Computed values

According to rev-vdW-DF2, CHCHCO adsorbed on Ni(111) has a shortest bond from adsorbate C to surface Ni of 1.89 Å, a shortest bond from adsorbate O to surface Ni of 2.00 Å, a longest C-H bond length within the adsorbate of 1.11 Å, a longest C-C bond length within the adsorbate of 1.44 Å and a C-O bond length within the adsorbate of 1.28 Å.
At the transition-state theory on rev-vdW-DF2//r²SCAN+rVV10 level, the reaction Hf(OtBu)4 → Hf(OtBu)3* + OtBu* (Hf(OtBu)4 = tetrakis(tert-butoxo)hafnium) at a full inhibitor layer of 3-hexyne (bound by hexyne → C6H9* + ½ H2; 3.2 per nm²), less one molecule per cell, on bare Ru(0001) (1.57 nm² cell, gas at 10 Pa) (remark: not checked against measurements; from a constrained structure, not a true saddle; the final products' energy is unknown; the inhibitors move aside, over an unknown barrier; with estimated vibrations) shows a log10 of the net rate per site in s⁻¹, ignoring competing reactions (150 °C) of -37.0, a log10 of the net rate per site in s⁻¹, ignoring competing reactions (250 °C) of -30.9 and a log10 of the net rate per site in s⁻¹, ignoring competing reactions (350 °C) of -26.8.
At the r²SCAN ΔSCF on r²SCAN+rVV10 geometries level, a C atom (bonded to 3 H and N; one of 10 alike) of intact adsorbed Ta(NMe2)5 on amorphous InGaZnO$_4$ with 6.9 OH groups/nm² (adsorption density 0.86 nm⁻²) (remark: its lab check passed, but had no case like this; one small patch, and a learned potential made the glass; the surface is metastable, as it has a lower form; at best metastable, as a reacted form is lower) shows a core-level C 1s binding energy (from the vacuum level of the adsorbate-free surface, calibrated to one measured line) of 289.90 eV.
According to PBE0-D3(BJ), the gas-phase reaction BCl(NH2)2 → B(NH2)2 + Cl has a B-Cl distance to the leaving ligand in the reactant of 1.789 Å, a total Wiberg-Mayer bond order to the leaving ligand of 1.05, a relaxed force constant of the bond that breaks of 306 N/m, a Bader charge on the leaving ligand in the reactant of -0.74 e and an electronic dissociation energy to unrelaxed fragments of 520 kJ/mol.
According to r²SCAN+rVV10, an isolated slab with 5 metal-atom layers built from bulk P42/nmc Hf$_{0.5}$Zr$_{0.5}$O$_2$ in the (101) orientation (hkl relative to a 3.6 Å × 3.6 Å × 5.2 Å cell, alternating Hf and Zr cation planes, each surface covered with 6 H$_2$O per 45 Å² cell) (remark: not checked against measurements; some molecules are loosely bound and turn easily; sensitive to the arrangement of H) has a mean cation Bader charge in cation layer 1 (counted from the face with the higher vacuum level) of 2.68 e, a mean cation Bader charge in cation layer 2 (counted from the face with the higher vacuum level) of 2.68 e, a mean cation Bader charge in cation layer 3 (counted from the face with the higher vacuum level) of 2.68 e, a mean cation Bader charge in cation layer 4 (counted from the face with the higher vacuum level) of 2.68 e and a mean cation Bader charge in cation layer 5 (counted from the face with the higher vacuum level) of 2.68 e.
According to DFT-PBEsol, HfO$_2$, polar orthorhombic phase (Pca21) (ε$_{biax}$ = 0%, (001) film, monodomain, axes: 1 long, 3 along P (P = 0 in fluorite)) (remark: not checked against measurements) has a piezoelectric constant d33,f of a clamped film (along its normal) of -3.42 pm/V.
According to PBEsol on r²SCAN geometries, one impact of a neutral 25 eV Ar atom on Si(100)-(2×1) with Br-saturated dimers (1 Br on each dimer Si) (incident along the normal, aimed at a point 0.1 Å from the highest atom, which is Br, on a line that passes 0.10 Å from Br 2.1 Å above the top and 0.70 Å from Si at the top, slab at 0 K, at the moment of the greatest force on the projectile) (remark: not checked against measurements; one trajectory, not a mean) has a potential energy (relative to the slab at rest and the projectile far away) of 16.98 eV.
According to hybrid DFT (HSE06), Nb on Si's site in α-quartz SiO2 [P3221] (charge -1, spin 1, about C2 symmetry, nucleus: Nb with 4 O at 1.97 to 2.02 Å, part of the defect and with the most spin) (remark: transition-metal guests' couplings missed their lab check; much of the isotropic part may be the PAW potential's error; the PAW potential put a test molecule's isotropic part far off; the orbital term is left out, and may be large) has a principal ⁹³Nb hyperfine value (smallest in size) of -7.58 MHz, a principal ⁹³Nb hyperfine value (middle in size) of 49.3 MHz, a principal ⁹³Nb hyperfine value (largest in size) of -51.1 MHz and a core-polarization part of the isotropic ⁹³Nb hyperfine coupling of -42.8 MHz.
According to PBEsol (partly with r²SCAN force constants) + T-matrix and Boltzmann transport, a Be$_{Al}$ center in zinc-blende aluminium phosphide [F-43m, no. 216] (defect charge -1, concentration 1e20 cm⁻³, carrier-phonon scattering not included) (remark: the same calculation in r2SCAN missed its lab check on dopants that give free carriers; the defect's scattering is probably a little low) has a lattice thermal conductivity at 300 K (with only the defect's force-constant change) of 77.0 W/(m K).
According to ωB97M-V/SMD//B3LYP-D4, the aqueous cleavage of the Si-N bond of Si(SiH3)(NH2)2-NHSiH3 (a cluster model of silicon-rich nitride) by acid hydrolysis with H3O⁺ (3 additional explicit H₂O, etchant at 1 mol L⁻¹, associative reaction path) (remark: this method missed its lab check; no saddle was found, so a constrained structure stands in for it) has a Gibbs energy of the fourth transition state relative to the separated reactants (Si-N breaks, 25 °C) of -29.8 kJ/mol.
At the PBEsol ΔSCF on r²SCAN+rVV10 geometries level, an O atom (bonded to C; accepting an H bond from O) of intact adsorbed acetylacetone (enol) on 0.25 ML O(fcc)/Ir(111)-(2×2) (adsorption density 0.98 nm⁻²) (remark: not checked against measurements; a bond of the surface opens) shows a core-level O 1s binding-energy shift (relative to O bonded to C in gaseous Hacac, after adding the adsorbate-free surface's work function) of -0.93 eV.
At the vdW-DF2 level, ethylene glycol adsorbed on bare Cu(111) (coverage 1.14 per nm², intact) (remark: the same calculation in r2SCAN+rVV10 missed its lab check) shows an adsorption energy (negative if bound) of -0.46 eV.
At the HSE06 (relaxed in HSE06) level, the O$_2$ interstitial in amorphous In-Ga oxide with a cation ratio of In:Ga = 1:1 (site beside a cavity, triplet O$_2$ when q = 0, no metal–O bond at either end) (remark: a learned potential made the glass; not checked against measurements, and a related check on crystals missed; one site in one model) shows a transition level below conduction band (0/-1) of 0.32 eV.
At the rev-vdW-DF2 on r²SCAN+rVV10 geometries level, a lone Y atom on free-standing graphene with a divacancy edge-decorated by one H per rim atom (4 rim atoms) (remark: the same calculation in r2SCAN+rVV10 missed its lab check) shows a binding energy (at its deepest site, against the free atom, positive if bound) of 2.81 eV, an energy relative to the free atom (at the transition state for passing through) of -0.83 eV, an energy relative to an adatom on the pristine sheet (at its deepest site) of -1.11 eV and an energy relative to an adatom on the pristine sheet (at the transition state for passing through) of 0.86 eV.
According to r²SCAN on r²SCAN+rVV10 geometries, intact adsorbed SiMe2(NMe2)2 on bare Co(0001) (coverage 1.19 per nm²) has a work function with the adsorbate of 2.92 eV.
According to B3LYP-D4/C-PCM, the first transition state in the aqueous oxidation of the Si-Si bond of Si(OH)2-Si on an edge of a ten-atom cage cut from silicon and capped with H, as on a (100) face (a cluster model of silicon) by HO2⁻ (3 further explicit waters, etchant at 1 mol/L, multistep oxidation; at this point: Si-O forms) has a Si-Si distance (bond to the leaving group) of 2.392 Å, a magnitude of the imaginary frequency of 152 cm-1, a Si-O distance (forming bond) of 2.376 Å and an angle between the forming bond and the bond to the leaving group of 176 degrees.
At the RPBE level, the Li adatom on Al/Li-terminated L12 Al3Li(110) (top atoms shifted to the lowest form found in the cut's own cell) (remark: the same calculation in r2SCAN missed its lab check on pure metals' adatoms; this form of the face wouldn't be stable in equilibrium) shows a migration barrier (along [001]) of 0.51 eV and a migration barrier (across [001]) of 0.51 eV.
At the B2GP-PLYP-D3(BJ)//ωB97X-D3(BJ) level, the gas-phase dissociative electron attachment e⁻ + HfCl2(OEt) → HfCl2 + OEt⁻ (remark: not checked against measurements; spin-contaminated) shows a thermochemical threshold energy at 0 K of 3.77 eV.
At the HSE06 on r²SCAN+rVV10 geometries level, polar orthorhombic HfO$_2$ (space group 29) with cation-site Al at 6.25% and compensating O vacancies on 1.56% of the O sublattice (film orientation (001), 0% biaxial strain, single quasi-random Hf$_{30}$Al$_2$O$_{63}$ supercell, lowest unconstrained path located for switching 32 formula units) shows a calculated band gap (at the transition state) of 5.24 eV.
At the RPBE ΔSCF on r²SCAN+rVV10 geometries level, an N atom (in C2H6N; bonded to 2 C, and to 2 Mo of the surface) of reacted ZrCp(NMe2)3 (split into C9H17N2Zr (on Mo and O) and C2H6N (on Mo)) on Mo(110), with half a layer of O in threefold hollows (2×1) (coverage 0.89 per nm²) (remark: not checked against measurements; other products may be lower) shows a core-level N 1s binding-energy shift (relative to N bonded to 2 C and Zr in gaseous ZrCp(NMe2)3, after adding the adsorbate-free surface's work function) of 0.36 eV.
At the PBE0-D3(BJ)//ωB97X-D3(BJ) level, the gas-phase dissociative ionization e⁻ + AlCl(NH2)2 → Al(NH2)2 + Cl⁺ + 2 e⁻ (remark: not checked against measurements) shows a thermochemical threshold energy at 0 K of 18.09 eV.
According to DFT (r2SCAN), InAs (F-43m) with Cd on 1.56% of the In sites (2.8×10²⁰ cm⁻³) (periodic array of neutral dopants, at the undoped r2SCAN+rVV10 lattice) (remark: not checked against measurements) has a change from spin-orbit coupling in the Fermi level's depth in the band (undoped host with as many holes in rigid bands) of 0.083 eV.
At the DFT (r2SCAN) level, a Ga atom (bonded to 4 O; 2.28 Å from the defect) at interstitial H (charge -1; as a hydroxyl; nearest metals Zn at 2.2 Å, Ga at 2.3 Å, Zn at 2.5 Å, Zn at 2.6 Å and Zn at 2.7 Å) in a-Ga-Zn-O (cation ratio Ga:Zn = 1:5) (remark: such values missed their lab check; a learned potential made the glass; metals trap two of the electrons, and in HSE06 such forms are almost never as stable as charge +1; includes a lasting rearrangement of the glass) shows a quadrupole coupling C_Q of ⁷¹Ga of 19.9 MHz and a field-gradient asymmetry η of 0.44.
At the HSE06 on r²SCAN geometries level, a Zn atom (bonded to 4 O at 1.89 to 2.02 Å) in amorphous oxide with a metal composition of In:Ga:Zn = 4:2:3 (quenched sample no. 6, free of defects) (remark: such values missed their lab check; a learned potential made the glass) shows a quadrupole coupling C_Q of ⁶⁷Zn of -13.4 MHz.
According to ωB97M-V/C-PCM//B3LYP-D4, the splitting of Si(OH)$_3$-H at the Si-H bond by F⁻ under aqueous conditions (3 additional explicit H₂O, etchant at 1 mol L⁻¹, associative reaction path) (remark: this method missed its lab check; the change with temperature is unreliable) has a log10 of the Eyring rate per bond in s⁻¹ (80 °C, 1 mol/L of etchant) of 1.2.
According to rev-vdW-DF2, CH$_3$CO/RhAl(110) with mixed Al/Rh termination has a shortest bond from adsorbate C to surface Rh of 2.00 Å, a shortest bond from adsorbate C to surface Al of 2.53 Å, a shortest bond from adsorbate O to surface Al of 1.92 Å, a C-H bond length within the adsorbate of 1.10 Å, a C-C bond length within the adsorbate of 1.50 Å and a C-O bond length within the adsorbate of 1.28 Å.
According to ωB97M-V/SMD//B3LYP-D4, the H$_3$PO$_4$-assisted Si(NH$_2$)F$_2$-NH$_2$ + H2O reaction (aqueous Si–N cleavage, silicon nitride cluster model) (3 additional explicit H₂O, etchant at 1 mol L⁻¹, associative reaction path) (remark: this method missed its lab check) has a Gibbs energy of the reactant complex relative to the separated reactants (25 °C) of 23.8 kJ/mol, a Gibbs energy of the first transition state relative to the separated reactants (Si-O forms and H transfer, 25 °C) of 31.5 kJ/mol, a Gibbs energy of the first intermediate relative to the separated reactants (adduct, 25 °C) of -12.3 kJ/mol, a Gibbs energy of the second transition state relative to the separated reactants (H transfer, 25 °C) of -9.2 kJ/mol, a Gibbs energy of the second intermediate relative to the separated reactants (adduct, 25 °C) of -52.3 kJ/mol and a Gibbs energy of the third transition state relative to the separated reactants (Si-O forms, 25 °C) of -33.9 kJ/mol.
According to rev-vdW-DF2, Nb on B's site in free-standing monolayer h-BN (remark: the electrons may not be bound; such values missed their lab check) has a transition level above valence band (0/-1) of 3.95 eV and a transition level relative to the vacuum level (0/-1) of -2.02 eV.
At the transition-state theory on r²SCAN+rVV10 level, the reaction SiMe2(C2H4CF3)(NMe2) → SiC6H13NF3* + CH3* (SiMe2(C2H4CF3)(NMe2) = (dimethylamino)dimethyl(3,3,3-trifluoropropyl)silane) on clean (110) facet of W (lateral cell area 1.13 nm², under 10 Pa of gas) (remark: this method missed its lab check on sticking probabilities; with estimated vibrations) shows a log10 of the net rate per site in s⁻¹, ignoring competing reactions (150 °C) of 3.4, a log10 of the net rate per site in s⁻¹, ignoring competing reactions (250 °C) of 3.6, a log10 of the net rate per site in s⁻¹, ignoring competing reactions (350 °C) of 2.5 and a log10 of the net rate per site in s⁻¹, ignoring competing reactions (450 °C) of 1.7.
At the DFT-PBEsol level, Ti substituting for Ru at the metastable form of the coincidence interface of RuAl(110) with O-terminated α-quartz SiO2(0001) (1 solute per 1.26 nm², 10:6 surface unit cell match, twist angle 0°, SiO$_2$ strain 1.1% and -1%) (remark: not checked against measurements; an idealized interface, with no sites tried inside the SiO2; the partner has distorted; the clean interface may be only metastable; the interface was relaxed in a higher electronic state) shows a segregation energy from a substitutional site in bulk RuAl (negative if bound) (most stable site) of -3.60 eV.
At the RPBE on rescaled r²SCAN geometries level, an isolated 0.67 nm thick (110) slab of metallic rhodium [Fm-3m, no. 225] (thickness: 5 atomic layers, top-side adsorbate: ordered H at 9.8 atoms/nm², temperature: 300 K, transport direction: [001]) (remark: not checked against measurements; functionals differ widely on its moments) shows a ballistic conductance per width of 9.94 G₀/nm, a ballistic conductance per cross-sectional area of 1.13 ×10¹⁵ S/m², a ratio to the bulk's ballistic conductance per area of 0.485, a ratio to the bulk's conductivity (at the same constant relaxation time) of 0.239 and a ratio to the clean film's ballistic conductance (along the same crystal direction) of 0.728.
According to r²SCAN ΔSCF on r²SCAN+rVV10 geometries, a surface Ti atom (bonded to 5 N, and to Cl of the adsorbate; 0.1 Å above the adsorbate-free surface's top heavy atom) beside reacted HCl (split into Cl (on Ti) and H (on Ti)) on clean TiN(100) slab (adsorption density 0.86 nm⁻²) (remark: its lab check passed, but had no case like this; other products may be lower) has a core-level Ti 2p3/2 binding-energy shift (relative to the substrate's own line) of 0.58 eV, an initial-state part of the Ti 2p3/2 shift (relative to the substrate's own line) of 0.66 eV and a final-state (screening) part of the Ti 2p3/2 shift (relative to the substrate's own line) of -0.08 eV.